Calculated properties

We ran PBEsol on HSE06 geometries on Tc substituting for Ga in wurtzite GaN (charge +1, spin 1/2, about Cs symmetry, nucleus: Ga with 4 N at 1.93 to 1.99 Å, 3.21 Å from the atom with the most spin, mean of 2 alike) and found that its CQ(⁶⁹Ga) is 15.8 MHz and its local spin population from Voronoi analysis is 0.012 electrons.

We ran r2SCAN+rVV10 on the reaction O-H* + O-B(OH)2* → (O)2B(OH)* + H2O (condensation; following O-H* + BCl3 → O-BCl2* + HCl and then O-BCl2* + H2O → O-BCl(OH)* + HCl and then O-BCl(OH)* + H2O → O-B(OH)2* + HCl; the grafted B is bonded to one O of the surface) on amorphous SiO2 with 4.1 OH/nm² (slab model with a 1.45 nm² lateral cell) (remark: one patch of a glass that a learned potential made) and found that its transition-state Bader charge of the reacting H atom is 0.65 e and its transition-state Bader charge of the reacting B atom is 2.44 e.

When Cl in an interstitial position (Cl(i)) in orthorhombic nickel silicide (Ni2Si) [Pnma, orthorhombic] (HCl and H2 partial pressures of 1 bar each, compound formation neglected) is calculated with RPBE on rescaled r2SCAN geometries (remark: not checked against measurements; the small cell strains the interstitial, raising its energy), the common logarithm of the equilibrium Cl-to-host atom ratio in solid solution at 100 °C is -96.3, the common logarithm of the equilibrium Cl-to-host atom ratio in solid solution at 400 °C is -55.9 and the common logarithm of the equilibrium Cl-to-host atom ratio in solid solution at 800 °C is -37.0.

We ran r2SCAN meta-GGA on a Zn atom (bonded to 4 O; to 5 O without the defect; 3.68 Å from the defect) at an O vacancy (charge +2; the missing O was bonded to 3 In and 1 Zn; nearest metals Zn at 2.1 Å, In at 2.4 Å, In at 2.5 Å, In at 3.0 Å and Zn at 3.7 Å) in amorphous In-Zn-O with In:Zn = 2:1 (remark: not checked against measurements; a learned potential made the glass; includes a lasting rearrangement of the glass; without the cell's charged background, about 0.2 eV higher per unit of positive charge; with the core hole its sign may differ) and found that its initial-state Zn 1s binding energy relative to the average for zinc in the defect-free film is -0.14 eV and its ΔEB(Zn 1s, initial state) with respect to the same site in the defect-free cell is 0.04 eV.

When the Sc-H pair (Sc(Hf)–H(i)) in o-HfO2 [Pca2_1, orthorhombic] (charge -1, spin 1/2, about C1 symmetry, nucleus: Hf with 7 O at 2.05 to 2.22 Å, 4.68 Å from the atom with the most spin) is calculated with HSE06 hybrid DFT (remark: hardly checked against measurements for such a metal; this charge is never the stable one; the electron may be partly the host's own; the orbital term is left out, and may be large; the isotropic part lacks core polarization), the ¹⁷⁷Hf A-tensor eigenvalue of smallest magnitude is 30.5 MHz, the intermediate-magnitude principal value of the ¹⁷⁷Hf hyperfine tensor is 32.0 MHz and the ¹⁷⁷Hf HFC principal value Aii (greatest in magnitude) is 33.9 MHz.

We ran BEEF-vdW + harmonic transition-state theory on rescaled rev-vdW-DF2 geometries and vibrations on diffusion of subsurface F toward the Nb(110) surface (from the preferred subsurface site in the top 2.15 Å to the preferred adsorption site, at 1.6 F atoms per nm²) (remark: not checked against measurements) and found that its log₁₀(k/s⁻¹) at 200 °C is 10.1, its log₁₀(k/s⁻¹) at 300 °C is 10.5 and its log₁₀(k/s⁻¹) at 400 °C is 10.8.

When H2 adsorbed on Al/Ru-terminated RuAl(110) is calculated with optB88-vdW//rev-vdW-DF2 (remark: the same calculation in rev-vdW-DF2 missed its lab check on binding energies), the free energy of adsorption with harmonic vibrational contributions at 200 °C and 10 Pa is 0.25 eV, the free energy of adsorption with harmonic vibrational contributions at 300 °C and 10 Pa is 0.44 eV and the free energy of adsorption with harmonic vibrational contributions at 400 °C and 10 Pa is 0.63 eV.

When the reaction Ni(tmeda)(C2H5)Cl* → Ni(tmeda)(C2H4)Cl* + H* on Al-terminated Ni2Al3(10-11) (tmeda: tetramethylethylenediamine) is calculated with harmonic transition-state theory on RPBE//rev-vdW-DF2 (remark: further bonds break past the saddle), the common logarithm of the rate constant of the back reaction in s⁻¹ per site, at 300 °C and unit coverages is 1.5.

We ran HSE06 on r2SCAN geometries on an O atom (bonded to 1 Ga and 2 Zn; 3.36 Å from the defect) at an O vacancy holding two H (charge 0; as two H on metals; the missing O was bonded to 2 Ga and 1 Zn; nearest metals Ga at 1.7 Å, Ga at 2.9 Å, Ga at 3.1 Å, Zn at 3.6 Å and Ga at 3.7 Å) in amorphous Ga-Zn-O with Ga:Zn = 1:1 (remark: such values missed their lab check; a learned potential made the glass; includes a lasting rearrangement of the glass) and found that its NQCC C_Q for ¹⁷O is 5.29 MHz.

We ran HSE06-D3(BJ)//r2SCAN+rVV10 on the reaction H2(g) + Cl* → H* + HCl(g) (exchange with a surface group; the molecule's H atom bonds to the surface group's Cl atom, and the rest of the molecule stays on the surface) at a surface Ga atom on otherwise clean 2×2-reconstructed GaAs(111)A (H bonded to a neighbouring As, A = 1.66 nm² per cell) (remark: not checked against measurements) and found that its Ea (relative to the adsorbed state) is 0.98 eV, its relative energy of the transition state (zero = separated reactants) is 0.87 eV, its reverse barrier from an intermediate is 0.64 eV and its effective energy barrier including the desorption step (largest climb from any state to any later state) is 1.30 eV.

When Cl in an interstitial position (Cl(i)) in cubic tungsten nitride (WN) [Pm-3m, cubic] (lowest-energy site, Cl kicks out N and occupies its site, Cl coordinated by 4 W and 8 N, host N displaced off-lattice, Cl referenced to HCl with H2 as by-product) is calculated with PBEsol on rescaled r2SCAN geometries (remark: not checked against measurements; the lowest interstitial has a host atom off its site, which may take a high barrier to reach; in the undisturbed crystal it would dissolve less, bind to vacancies much more strongly and perhaps move faster), the heat of solution without zero-point correction is 3.92 eV and the solution energy including r2SCAN zero-point energy is 3.93 eV.

When substitutional Re (Re(C)) in cubic C [Fd-3m, cubic] (charge +1, spin 1, about Td symmetry, nucleus: C with 3 C at 1.51 Å and 1 Re at 1.85 Å, 1.85 Å from the atom with the most spin, mean of 4 alike) is calculated with PBEsol on HSE06 geometries, the ¹³C Fermi contact term a is -10.6 MHz, the anisotropic ¹³C HFC A_aniso (A∥ = A_iso + 2A_aniso) is -0.01 MHz and the local spin population from Voronoi analysis is 0.042 electrons.